First-principles data

Experiment gives UO2 (Fm-3m) an ordered moment of 1.8 μB (fluorite, for U, 0 K). We ran r2SCAN+rVV10 on UO2 (space group Fm-3m) and found that its spin moment of U is 1.65 μB.